Task: estimate the r2SCAN result for bcc Mo symmetric tilt Σ9 (114)/[1-10] GB with Mn solute (X_Mo substitutional at the GB, distance to GB plane 1.3 Å, one X atom per 0.84 nm²) (remark: this method missed its lab check).
Answer: segregation energy from a substitutional site in bulk Mo (negative if bound) -0.12 eV

Q: What does r2SCAN give for In segregated to the coincidence interface between Mo(001) and TiN(001) (most compressed Mo site, solute density 1/0.79 nm⁻², coincidence cell 8:9, twist 45°, ε(TiN) = -0.7%, -0.7%) (remark: not checked against measurements; an idealized interface, with no sites tried inside the TiN)?
A: The segregation energy from a substitutional site in bulk Mo (negative if bound) is 0.16 eV.